First-principles data

## bare Cu(111), bis(hexafluoroacetylacetonato)copper adsorbed on a full inhibitor layer of aniline (bound by aniline → C6H6N* + ½ H2; 5.4 per nm²), less one molecule per cell,, 1.48 nm² cell
r2SCAN+rVV10 results
remark: crowded by its periodic images
nearest-neighbor distance from the molecule's Cu to inhibitor H: 2.43 Å
height of the precursor Cu atom above the topmost heavy atom of the undisturbed layer: 3.2 Å
total Bader charge of the adsorbed molecule: -0.24 e